Computed values

clean c-TaN(100) with a distorted structure, N atom (bonded to H and 2 Si, and to Ta of the surface) of intact adsorbed SiMe3(NHSiMe3), coverage 0.65 per nm² by PBEsol ΔSCF on r²SCAN+rVV10 geometries (remark: its lab check passed, but had no case like this; the thin slab distorts; the surface is metastable, as it has a lower form; the slab is probably too thin, so it may be 0.4 eV off; at best metastable, as a reacted form is lower; the hole is probably overscreened in this small cell) → nitrogen 1s electron binding energy below the Fermi level after calibration against a single experimental peak 399.70 eV, N 1s CLS relative to the substrate component 1.07 eV
TiN(111) with NH adsorbed at 100% of the lattice positions that the next N atoms would occupy, surface N atom (bonded to 3 Ti, and to Si of the adsorbate; 0.1 Å above the adsorbate-free surface's top heavy atom) beside the adsorbed product of the step N-H* + SiMe3(NMe2) → N-SiMe3* + HNMe2, coverage 1.08 per nm² by PBEsol ΔSCF on r²SCAN+rVV10 geometries (remark: its lab check passed, but had no case like this; an idealized termination; the product may have lower forms) → nitrogen 1s electron binding energy below the Fermi level after calibration against a single experimental peak 396.56 eV, N 1s CLS relative to the substrate component -0.87 eV